Calculated properties

formula; symmetry; case; method; remark; result
eta-AuSn4; Ccce; +1.6% uniaxial strain along [100], other dimensions held; r²SCAN+SOC; doubtful; strain energy per atom 1.914 meV atom⁻¹
rhombohedral CdIrF₆; R3̄; -; PBEsol+SOC; -; "largest local spin magnetic moment μ_spin 0.204 Bohr magnetons; maximum on-site orbital magnetic moment (absolute value) 0.462 Bohr magnetons"